DFT results

Vanadium replacing Mg in MgO (charge +2, spin 1/2, about D4h symmetry, nucleus: Mg with 6 O at 2.06 to 2.13 Å, 3.01 Å from the atom with the most spin, mean of 4 alike) was studied in r2SCAN on HSE06 geometries, where its ²⁵Mg nuclear quadrupole coupling constant equals -1.53 MHz and its spin density integrated over the atom's Voronoi cell equals 0.002 electrons.